Simulation summary

Q: What does HSE12s give for the (110) surface plane of MgNiSc2 (P4/mmm, #123) (film thickness 9.0 Å)?
A: The computed Eg is 0.00 eV.

Task: estimate the r²SCAN result for the (010) surface plane of CaCd2Cs2S4 (C2/m, #12) (film thickness 6.3 Å) (remark: doubtful: the cell's symmetry or starting geometry may have kept it from a lower structure).
Answer: computed Eg 1.43 eV